Simulation summary

Compound & Symmetry & System & Method & Remark & Result \\
\hline
Ba₂YBiO₆ & Fm-3m & on the lattice of Ba2YNbO6 & DFT-PBEsol & - & mean distance to the closest neighbouring atom 2.249 angstrom; mean distance d_avg of the 6 nearest atoms from the Bi site 2.057 angstrom \\
LuGaAl₂O₆ & R3 & - & SevenNet-0 (machine-learned potential) & - & lowest optical-branch frequency at the BZ center (negative for an imaginary mode) 135.4 cm⁻¹ \\
ordered Hf₀.₂₅Zr₀.₇₅S₂ & Amm2 & - & SevenNet-0 (machine-learned potential) & - & lowest optical-branch frequency at the BZ center (negative for an imaginary mode) 65.66 cm⁻¹ \\
Li₂TaNbO₆ & R3 & -1% biaxial strain in the (0001) plane & DFT-PBEsol & doubtful & electron effective mass 1.23 mₑ \\
ordered Cd₀.₅Zn₀.₅Se & P3m1 & at 6 GPa & PW91 & - & volume per atom 24.4 Å^3/atom \\
TiNbCSi & R3m & - & LAK & - & density of states within about 0.2 eV of the Fermi energy 0.564 states/eV per atom; average Fermi velocity 4.464 10⁵ m/s \\
VMoS₅ & I4mm & - & PET-OMat-S (machine-learned potential) & - & volume per atom 30.6 Å^3/atom \\
Cs₂RbLaCl₆ & Fm-3m & - & PET-OMAD-S (machine-learned potential) & - & volume per atom 38.7 Å^3/atom \\
ZrGe₂SiO₈ & Cmmm & - & DFT (LDA) & - & volume per atom 9.6 Å^3/atom \\
MgMnTe₂ & Cm & - & AM05 & - & total magnetic moment per atom 0.00 Bohr magnetons per atom \\
cubic SrCl₂ & - & - & DFT-PBEsol & without LO-TO splitting & highest phonon wavenumber at q = 0 (without LO–TO splitting) 180 cm⁻¹ \\
Li₂BiAsF₁₂ & P-1 & - & B3LYP & - & theoretical band-gap energy 5.03 eV \\